First-principles data

Within G0W0@r2SCAN, Sn₂₇O₅₂ [P2/m, #10] (gap: G0W0, wavelength: 589, thickness: 500) is found to have a one-shot GW gap Eg to which the spectrum is adjusted of 1.93 eV and a calculated G0W0 band gap of 1.93 eV.